Q: What does DFT-HSE06 give for gold substituting for tungsten in scheelite-type calcium tungsten oxide (on 1 of 8 sublattice sites)?
A: The cell length a is 5.277 Å, the lattice parameter c is 11.49 Å, the mean distance between the dopant and its 4 nearest neighbours is 1.894 Å and the relative change in mean atomic volume is 1.334 %.